Calculated properties

According to DFT-r2SCAN, GaV2O6 (space group C2/m) has an average of the 6 shortest interatomic distances from the Ga site of 2.065 angstrom. According to DFT-HSE06, InGaTa2O8 (space group Cm) has an average of the 6 shortest interatomic distances from the Ga site of 2.048 angstrom. At the DFT-r2SCAN level, YGaN2 (space group C2/m) shows an average of the 6 shortest interatomic distances from the Ga site of 2.269 angstrom. According to DFT-HSE06, GaK3H2F4 (space group C2/m) has an average of the 6 shortest interatomic distances from the Ga site of 1.891 angstrom. At the DFT-r2SCAN level, CaGaF5 (space group C2/m) shows an average of the 6 shortest interatomic distances from the Ga site of 1.893 angstrom. At the DFT-HSE06 level, GaScLa2O6 (space group C2/m) shows an average of the 6 shortest interatomic distances from the Ga site of 1.989 angstrom. According to DFT-HSE06, Ga2SnGeO7 (space group Cm) has an average of the 6 shortest interatomic distances from the Ga site of 2.125 angstrom.